DFT results

first intermediate in the aqueous oxidation of the Ge-S bond of GeH2(OH)-SGeH3 (a cluster model of GeS2) by Br2, 3 further explicit waters, etchant at 1 mol/L, multistep oxidation; at this point: with the bond whole / B3LYP-D4/C-PCM / Ge-S distance (bond to the leaving group): 2.314 Å
third transition state in the aqueous cleavage of the Ge-S bond of Ge(OH)3-SGeH3 (a cluster model of sulfur-passivated germanium) by H2O2 (keeping its O-O bond), 3 further explicit waters, etchant at 1 mol/L, associative path; at this point: Ge-S breaks / B3LYP-D4/C-PCM / Ge-S distance (bond to the leaving group): 2.872 Å / magnitude of the imaginary frequency: 79 cm-1